Simulation summary

r²SCAN+U, scaled to measurement gives Ba2ZnCl6 in P21 an E<sub>em</sub>(Mn²⁺) from r²SCAN+U of 1.92 eV.

r²SCAN+U, scaled to measurement gives ZnMg<sub>2</sub>Cl<sub>6</sub> in Cm an E<sub>em</sub>(Mn²⁺) from r²SCAN+U of 1.86 eV.

r²SCAN+U, scaled to measurement gives MgS in P6<sub>3</sub>/mmc an E<sub>em</sub>(Mn²⁺) from r²SCAN+U of 1.82 eV.

r²SCAN+U, scaled to measurement gives Zn<sub>2</sub>GeO<sub>4</sub> in I-42d an E<sub>em</sub>(Mn²⁺) from r²SCAN+U of 2.40 eV.